Formula, Space group, System, Method, Remark, Result
Cu2O(100) with 5.6 bridging OH per 100 Å² (model for the native oxide on copper), -, "reaction [C2H3O2]* + MoCl5 → Cl* + [C2H3O2]MoCl4* at a full inhibitor layer of acetic acid (bound by AcOH + OH* → C2H3O2* + H2O; 5.6 per nm²), surface cell area 1.43 nm², p = 10 Pa", transition-state theory on rev-vdW-DF2//r2SCAN+rVV10, "not checked against measurements; from a constrained structure, not a true saddle; its electronic state is in doubt; the top may be a constrained point on the way into the layer; with estimated vibrations", "activation energy of the reaction from the adsorbed state, from the local Arrhenius slope at 400 °C 0.67 eV; lg(k/s⁻¹) for the reaction starting from the adsorbed state, 400 °C 7.5; log k_b (base 10, backward reaction, s⁻¹) at 400 °C 9.2; log10 of the forward rate per site in s⁻¹ at 400 °C, ignoring the reverse reaction -0.7"
bare NiAl (110) substrate, -, "S atom (bonded to 2 O, and to Ni of the surface) of intact adsorbed SO2, areal coverage of 1.08 per square nanometer", PBEsol ΔSCF on r2SCAN+rVV10 geometries, not checked against measurements, "S 2p3/2 CLS relative to S coordinated to 2 O in an isolated SO2 molecule, with the pre-adsorption surface work function added -5.22 eV"
gas-phase bond fission of BH2Br yielding BH2 + Br, -, -, ωB97M-V//ωB97X-D3(BJ), not checked against measurements, bond dissociation energy at 0 K 4.54 eV
"amorphous multicomponent oxide with In, Ga and Zn cations in a mole ratio of 2:1:1", -, "O atom (bonded to 2 In and 2 Zn at 1.94 to 2.25 Å), no defects, quench #6", r2SCAN with semicore states, such values missed their lab check; a learned potential made the glass, ¹⁷O quadrupole coupling C_Q (eQV_zz/h) 2.06 MHz
bare Ru(0001), -, "(ethylcyclopentadienyl)(pyrrolyl)ruthenium adsorbed on a full inhibitor layer of bis(dimethylamino)dimethylsilane (bound by SiMe2(NMe2)2 → SiC6H17N2* + ½ H2; 1.9 per nm²), less one molecule per cell,, 1.57 nm² cell, gas at 10 Pa", transition-state theory on rev-vdW-DF2//r2SCAN+rVV10, not checked against measurements; with estimated vibrations, "lg θ_eq for molecular adsorption at 250 °C, with no reactions considered -1.1"
polar orthorhombic (Pca21) Hf0.5Zr0.5O2 with Co on 6.25% of the cation sites and compensating vacancies on 3.12% of the O sites, -, "stress-free, one quasi-random Hf15Zr15Co2O62 cell, uniform polarization reversal with the polar and spacer layers swapping roles", r2SCAN+rVV10, -, mean anion shift relative to the cation sublattice 0.497 angstrom; Z* of an anion averaged over its travel -1.97 e
the aqueous equilibrium [In(H2O)6]³⁺ + SO4²⁻ ⇌ [In(SO4)(H2O)5]⁺ + H2O, -, "ligand, in any protonation state: sulfate", ωB97M-V/SMD//B3LYP-D4 with 12 explicit outer waters plus a DLPNO-CCSD(T) correction found without them, the same calculation in ωB97M-V/SMD missed its lab check; the method's mean absolute error on like measurements is 2.3 log units, log10 of the association constant at 25 °C 8.3
non-crystalline Ga2O3, -, "O atom (bonded to 3 Ga; 2.89 Å from the defect) at interstitial H (charge -1; as H on metal; nearest metals Ga at 1.7 Å, Ga at 1.8 Å, Ga at 2.6 Å, Ga at 3.2 Å and Ga at 3.4 Å)", r2SCAN, "not checked against measurements; a learned potential made the glass; usually not the lowest form at this charge; without the cell's charged background, about 0.2 eV higher per unit of positive charge; with the core hole its sign may differ", initial-state oxygen 1s core-electron binding energy minus its mean value in the film without defects -0.65 eV; initial-state O 1s core-level shift (CLS) from the same atom's binding energy in the pristine structure -0.18 eV
isolated neutral He–Ta atom pair, -, "lowest-energy state found, separate α and β spatial orbitals", scalar-relativistic Hartree-Fock, unlike r2SCAN's, net unpaired electron count at an internuclear distance of 2.4 Å 5
3C-SiC, -, "Ir_{C} center, Δμ_i = 0 for all elements, relative to the elemental phases", rev-vdW-DF2 with HSE06 band edges, not converged with the cell's size; not checked against measurements, E_form (E_F at midgap) 3.41 eV; thermodynamically stable charge state at E_F = E_VBM + E_g/2 1 e
"amorphous multicomponent oxide with In, Ga and Zn cations in a mole ratio of 2:3:1", -, "O atom (bonded to 3 In and 1 Ga at 1.94 to 2.33 Å), no defects, quench #2", r2SCAN, "such values missed their lab check; a learned potential made the glass; the sign means little, as η is near 1", ¹⁷O quadrupole coupling C_Q (eQV_zz/h) -2.11 MHz; quadrupole asymmetry parameter η 0.91
W5Si3, No. 140, "vacancy-mediated W self-diffusion jump, W(16k) → equivalent W site, jump distance 2.73 Å, fractional displacement (-0.2, 0.2, 0)", PBEsol + a wind-force scattering model, the same calculation in r2SCAN missed its lab check; the calculated sign isn't robust; its sign is often wrong in transition metals, electron-wind coefficient K = Z*_wind ρ for current along the jump (negative for a push along the electron flow) -102 micro-ohm cm
ordered Hf0.5Zr0.5O2, No. 2, "Er_{Zr} center, ordered alloy", r2SCAN with HSE06 band edges + a polaron self-interaction correction, a charge may not be stable; the host's gap may be too narrow; the carriers probably lie mostly on the host's atoms; this method missed its lab check; 4f levels left out, (+1/0) donor level above the valence band 0.65 eV; donor ionization energy (+1/0) 4.72 eV; acceptor ionization energy (0/-1) 0.80 eV; (0/-1) acceptor level below the conduction band 4.58 eV
Co(acac) adsorbed on Co/Si-terminated CoSi(100), -, acac: acetylacetonate, rev-vdW-DF2, -, net Bader charge of the adsorbate -1.15 e; ΔΦ_ads at an area of 1.17 nm² per adsorbate -0.43 eV; highest harmonic vibrational frequency of the adsorbate 3065 cm^-1
a-InGaZnO4 model prepared by cooling at 3 K/ps, -, "Zn atom (bonded to 4 O; 3.34 Å from the defect) at interstitial H (charge -1; as H on metal; nearest metals Zn at 1.7 Å, Ga at 1.8 Å, Ga at 3.0 Å, Zn at 3.3 Å and Ga at 3.3 Å)", r2SCAN, such values missed their lab check; a learned potential made the glass; usually not the lowest form at this charge; includes a lasting rearrangement of the glass, zinc-67 quadrupolar coupling C_Q 22.9 MHz; quadrupole asymmetry parameter η 0.63
an O vacancy near the interface of SiO2 on Si(001) (model 2), -, "0.2 Å into the amorphous SiO2 from interface 1, at a site bonded to 2 Si, Fermi level at the VBM of Si, against O2 molecules", HSE06, one site in one model; not converged with the cell's size; not checked against measurements, defect formation energy in charge state +2 7.45 eV
Nb4O5, No. 137, -, rev-vdW-DF2, not checked against measurements; open d shells are described poorly without a U, formation enthalpy -2.33 eV/atom
Au, No. 225, Nb_{Au} center, r2SCAN + defect scattering theory, its electronic state is unsure, dρ_0/dc (c → 0) 16.5 μΩ cm per at.%
"Si DB with three C nearest neighbours near the interface of SiO2/4H-SiC, polar faces", -, "0.8 Å into the 4H-SiC from interface 1, the Si face, (0001), of 4H-SiC against SiO2, total charge -1, reaction: Si-H + H in a bond of the channel → bare Si + H2", r2SCAN + harmonic transition-state theory, "one path at one site in one model; the bonds that change differ from those named; an end point may not be fully relaxed; more than one step, with one saddle converged; the reactants have a lower arrangement; only H's modes are counted; no tunnelling; the same calculation in HSE06 missed its lab check", "ratio of forward rate constants for H and D, k_f(H)/k_f(D), at 125 °C 2.9; ratio of forward rate constants for H and D, k_f(H)/k_f(D), at 400 °C 2.0"
5-layer stack of GaS in AbbA BccB AbbA BccB AbbA stacking, -, "stacking listed bottom to top, anions in uppercase", rev-vdW-DF2 with spin-orbit coupling, not checked against measurements, E_CBM at Γ w.r.t. the vacuum above the top surface -4.181 eV; proportion of the conduction-band-edge state localised in layer 1 from the bottom 14 %; proportion of the conduction-band-edge state localised in layer 2 from the bottom 23 %; proportion of the conduction-band-edge state localised in layer 3 from the bottom 27 %; proportion of the conduction-band-edge state localised in layer 4 from the bottom 23 %; proportion of the conduction-band-edge state localised in layer 5 from the bottom 14 %
amorphous HfO2 film surface with an areal OH density of 6.7/nm², -, "bis(cyclopentadienyl)dimethylhafnium adsorbed on a full inhibitor layer of acetic acid (bound by AcOH + OH* → C2H3O2* + H2O; 6.7 per nm²), in-plane cell area 1.19 nm²", transition-state theory on optB88-vdW//r2SCAN+rVV10, not checked against measurements; one patch of a glass that a learned potential made; with estimated vibrations, Arrhenius parameter E_a of molecular desorption at 250 °C 0.90 eV; log10 of the rate coefficient for molecular desorption in s⁻¹ at 150 °C 7.0; log10 of the rate coefficient for molecular desorption in s⁻¹ at 250 °C 9.1; log10 of the rate coefficient for molecular desorption in s⁻¹ at 350 °C 10.5
an isolated pair of neutral Ni and Ga atoms, -, "lowest electronic state found, head-on collision, by centre-of-mass energy", scalar-relativistic ωB97M-V, not checked against measurements, minimum interatomic separation R_min in a collision at 1000 eV 0.546 angstrom; minimum interatomic separation R_min in a collision at 3000 eV 0.3862 angstrom
Ru6 cluster on freestanding monolayer MoS2 with one in 16 top S atoms missing, -, "best structure from the search, no reaction with the substrate", rev-vdW-DF2, the same calculation in r2SCAN+rVV10 missed its lab check; each separated part has a vacancy of its own, "energy released per atom when isolated adatoms aggregate into the cluster (positive if exothermic) 0.07 eV; reaction energy for cluster(N) → cluster(N−1) + isolated adatom, all adsorbed 0.30 eV; E_frag (3 + 3 atoms, fragments adsorbed) 1.45 eV"
"amorphous multicomponent oxide with In, Ga and Zn cations in a mole ratio of 1:3:2", -, "O atom (bonded to 2 Ga and 1 Zn; 3.44 Å from the defect) at interstitial H (charge +1; as a hydroxyl; nearest metals Zn at 2.5 Å, In at 2.7 Å, Zn at 2.8 Å, Ga at 3.0 Å and Zn at 3.0 Å)", HSE06 on r2SCAN geometries, such values missed their lab check; a learned potential made the glass, ¹⁷O quadrupole coupling C_Q (eQV_zz/h) 4.39 MHz
HI adsorbed on α-cristobalite SiO2(101) with a mixed termination of 2.4 trimethylsiloxy and 2.4 OH nm⁻², -, molecularly adsorbed at 0.61 per nm², r2SCAN+rVV10, one of several forms of this termination, smallest H-acceptor separation among adsorbate-donated I-H···O hydrogen bonds 1.88 angstrom; maximum change in I–H bond length upon adsorption 0.025 angstrom
gas-phase dissociation Zn(NHtBu)2⁻ → Zn(NHtBu)⁻ + NHtBu, -, -, ωB97M-V//ωB97X-D3(BJ), not checked against measurements; the ion is at best metastable, fragmentation energy at 0 K 1.95 eV
gas-phase reaction Co(CH2CHCH2)(CO)3 → Co(CO)3 + CH2CHCH2, -, -, r2SCAN+rVV10//PBE0-D3(BJ), not checked against measurements, molar reaction enthalpy at 298 K 242.6 kJ/mol
oxygen vacancy near the a-HfO2/a-InGaZnO4 interface, -, "z = 5.6 Å into a-HfO2 (z = 0 at interface 2), bonding neighbors: 3 Hf", HSE06, one site in one model; shallow levels aren't counted; the defect moves or rebonds away from this site; a lower structure may be missing, stable charge state q for any E_F in the a-InGaZnO4 gap 2 e
Nb, Im-3m, "Cu migration by the vacancy mechanism, on Nb's site, paired with a vacancy of Nb", r2SCAN, -, net Bader charge of the Cu atom in the transition state -0.66 e; magnetic moment of Cu at the transition state 0.0 μ_B; relaxation volume ΔV_rel at the transition state -11.9 Å^3; closest Cu-Nb contact in the saddle-point configuration 2.75 angstrom
GaN, No. 186, "Ga-site In at an IDB* on the (10-10) plane, in the q = 0 charge state", PBEsol on r2SCAN geometries, not checked against measurements, segregation energy at the site closest to the fault plane (negative = bound) 0.017 eV; segregation energy at the lowest-energy site near the fault (negative = bound) -0.006 eV
isolated neutral Cu–Lu atom pair, -, "zero of energy at infinitely separated atoms, lowest electronic state obtained", scalar-relativistic CCSD(T), "not checked against measurements; less sure, as one determinant describes the pair poorly", energy relative to the separated atoms at R = 1.4 Å 19.96 eV
gas-phase reaction MoO2Br2 + SiH(NH2)3 → MoH(O)(OSi(NH2)3)Br2, -, second reactant: a molecular model of a hydride on nitride; surface modeled: silicon nitride, transition-state theory with Eckart tunneling on ωB97M-V//ωB97X-D3(BJ) (ωB97X-V for some structures), "not checked against measurements; another of the model's groups binds in the highest saddle, which may lie too low", common logarithm of the limiting high-pressure reaction probability per collision at 100 °C -9.8; common logarithm of the limiting high-pressure reaction probability per collision at 200 °C -9.3; common logarithm of the limiting high-pressure reaction probability per collision at 300 °C -8.9; common logarithm of the limiting high-pressure reaction probability per collision at 400 °C -8.6